{"compound": "a-Ga-Zn-O (cation ratio Ga:Zn = 2:1)", "system": "O atom (bonded to 1 Ga and 2 Zn at 1.82 to 1.93 Å), non-defective cell, melt-quench realization 1", "method": "r2SCAN with semicore states", "remark": "such values missed their lab check; a learned potential made the glass", "¹⁷O quadrupolar coupling constant C_Q [MHz]": 4.82}
{"compound": "Si(100)-(2×1):H,NH2 (one of each per dimer, NH2 at the same end of every dimer in a row)", "system": "band of the Si-N stretch of NH2 bonded to Hf and Si (one mode per cell) at the reacting site after the step N-H* + HfCl4 → N-HfCl3* + HCl, cell area 1.2 nm²", "method": "r2SCAN+rVV10", "remark": "the product may have lower forms", "harmonic vibrational wavenumber ν̃ [cm^-1]": 660, "harmonic freq. (deuterated, H → D) [cm^-1]": 635}
{"compound": "a-SiO2 with a surface OH coverage of 4.1 per nm²", "system": "reaction O-H* + RuO4 → O-RuO3(OH)* at a full inhibitor layer of 1,3-dimethylimidazol-2-ylidene (bound by IMe + H* → C5H9N2*; 0.7 per nm²), 1.45 nm² supercell", "method": "r2SCAN+rVV10", "remark": "one patch of a glass that a learned potential made; the slab has a lower form", "qB(reacting H, TS) from Bader charge analysis [e]": 0.65, "qB(reacting Ru, TS) from Bader charge analysis [e]": 2.44}
{"compound": "dimerized 2×1 (100) surface of Si0.5Ge0.5 with one hydrogen atom chemisorbed on each dimer atom", "system": "band of the Si-H stretch of SiH bonded to three Ge (mixed with the Si-H stretch of SiH bonded to two Ge and Si; one mode per cell) at the reacting site before the step Si-H* + Hf(NMe2)4 → Si-Hf(NMe2)3* + HNMe2, cell area 1.2 nm²", "method": "DFT-PBEsol", "remark": "one random arrangement of the alloy", "harmonic vibrational wavenumber ν̃ [cm^-1]": 2094}
{"compound": "ZnGaInO4", "space_group": "P2/m", "system": "nearest-neighbor O_i–O_i pair, Ga and Zn ordered in rows, charge -2, C1 symmetry, atom: the defect's O nearest to O, with 1 O, 1 Ga and 2 Zn as neighbours", "method": "DFT-r2SCAN", "remark": "the structure may be metastable in r2SCAN; may depend on the cell's size and k-points", "largest wavenumber from the one-atom partial Hessian (rest of the lattice frozen) [cm^-1]": 671, "second-highest vibrational wavenumber from the single-atom partial Hessian (all other atoms frozen) [cm^-1]": 531, "lowest principal Einstein frequency of the atom with the rest of the lattice held fixed [cm^-1]": 290}
{"compound": "bare Cu(111) slab", "system": "reaction H2 → H* + H*, 0.88 nm² supercell", "method": "RPBE//r2SCAN+rVV10", "remark": "r2SCAN+rVV10 missed its lab check on barriers", "transition-state energy relative to the adsorbed state [eV]": 0.77, "transition-state energy relative to the separated reactants [eV]": 0.79}
{"compound": "unmodified molybdenum (110)", "system": "ordered monolayer of the phosphonic acid C12H27O3P (R-PO(OH)2 → RPO3* + H2, R = dodecyl), 4.77 molecules/nm², 1 per cell", "method": "BEEF-vdW on rev-vdW-DF2 geometries", "remark": "not checked against measurements", "SAM formation energy per molecule vs the unfunctionalized surface and gas-phase precursor (negative if exothermic) [eV]": -3.47, "surface work function prior to functionalisation [eV]": 4.79}
{"compound": "C", "space_group": "Fd-3m", "system": "B_i center, charge +1, atom: B with 3 C at 1.32 to 1.46 Å, part of the defect", "method": "PBEsol ΔSCF on r2SCAN geometries", "remark": "such values missed their lab check, which had only other elements; less sure, as charge may have moved towards the hole", "B 1s XPS chemical shift vs. B on the C site (q = -1) [eV]": 3.61}
{"compound": "Co(Me-amd)2 adsorbed on Co/Si-terminated CoSi(100) precovered with 6.4 Cl per nm²", "system": "1.56 nm² cell, Me-amd: N,N'-dimethylacetamidinate", "method": "rev-vdW-DF2", "longest C–C bond in the adsorbed species [Å]": 1.50}
{"compound": "a-Al2O3 with a surface OH coverage of 7.2 per nm²", "system": "reaction Mo(CO)6 → Mo(CO)5* + CO at a full inhibitor layer of pyridine (bound by pyridine → pyridine*; 0.9 per nm²), 10 Pa gas pressure, 1.11 nm² cell", "method": "transition-state theory on optB88-vdW//r2SCAN+rVV10", "remark": "not checked against measurements; one patch of a glass that a learned potential made; the slab has a lower form; with estimated vibrations", "Ea(from adsorbed state, 250 °C) in the Arrhenius rate law [eV]": 1.05, "log10(k/s⁻¹) from the adsorbed state at 250 °C": 2.2, "log10(k_rev/s⁻¹) at 250 °C": 7.3, "decadic logarithm of the reaction probability per incident molecule at 250 °C": -5.4}
{"compound": "amorphous In-Ga-Zn oxide (In:Ga:Zn = 4:2:3)", "system": "O atom (bonded to 1 In and 2 Zn; to 2 In and 2 Zn without the defect; 2.71 Å from the defect) at an O vacancy holding one H (charge -1; as H on metal; the missing O was bonded to 3 In and 1 Zn; nearest metals In at 1.9 Å, In at 2.2 Å, In at 2.2 Å, In at 2.4 Å and Zn at 2.9 Å)", "method": "DFT-r2SCAN", "remark": "not checked against measurements; a learned potential made the glass; it may ionize in a larger cell; metals trap two of the electrons, and in HSE06 such forms are almost never as stable as charge +1; without the cell's charged background, about 0.2 eV higher per unit of positive charge; with the core hole its sign may differ", "O 1s binding energy shift in the initial-state approximation, relative to the O mean in the pristine film [eV]": -0.84, "initial-state contribution to the O 1s binding energy shift, referenced to the same atom with no defect present [eV]": -0.31}
{"compound": "HfF4(100) surface", "system": "reaction HfH3* + F* → Hf vacancy + HfH3F(g) at a top Hf atom (originally bonded to 6 F), 1.52 nm² surface cell", "method": "RPBE//r2SCAN+rVV10", "remark": "not checked against measurements", "energy required for desorption of the etch product [eV]": 1.69}
{"compound": "Ni2Al3", "space_group": "P-3m1", "system": "randomly placed Ni atoms on Al sites, 3.0 per 100 lattice sites, or 5% of the Al sites, atoms at rest, averaged over directions", "method": "r2SCAN + Kubo-Greenwood on PBEsol geometries", "remark": "not checked against measurements; over 15% unsure, as the sampled cells differ", "residual resistivity ρ0 [micro-ohm cm]": 41.7, "residual resistivity per unit defect concentration [μΩ cm per % of sites]": 14}
{"compound": "clean C54-TiSi2(001) surface", "system": "reaction Ru(acac)2(CO)2 → Ru(acac)2(CO)* + CO* (with further changes of bonds; Ru(acac)2(CO)2 = bis(acetylacetonato)dicarbonylruthenium), 10 Pa gas pressure, 1.57 nm² cell", "method": "transition-state theory on r2SCAN+rVV10", "remark": "this method missed its lab check on sticking probabilities; a lower path may exist; a lower, reacted state exists; includes a rearrangement of the surface; the adsorbed molecule has a nearly broken bond; the slab has a lower form; with estimated vibrations", "log10 of the forward prefactor in s⁻¹ at 250 °C, with the adsorbed state as the initial state": 14.9, "log10(k/s⁻¹) from the adsorbed state at 250 °C": -8.7}
{"compound": "Al adatom on NiAl(110) (CsCl prototype, Al/Ni termination)", "system": "without surface reconstruction", "method": "DFT-PBEsol", "remark": "not checked against measurements", "effective formation energy, measured from the perfectly stoichiometric bulk crystal at 300 °C [eV]": 1.18}
{"compound": "gas-phase ligand exchange SiH(N(CH3)2)3 + AlH3 → SiH2(N(CH3)2)2 + AlH2(N(CH3)2)", "method": "ωB97M-V//ωB97X-D3(BJ)", "Eckart tunnelling correction κ for the highest-energy TS at 100 °C": 1, "Eckart tunnelling correction κ for the highest-energy TS at 200 °C": 1, "Eckart tunnelling correction κ for the highest-energy TS at 300 °C": 1, "Eckart tunnelling correction κ for the highest-energy TS at 400 °C": 1}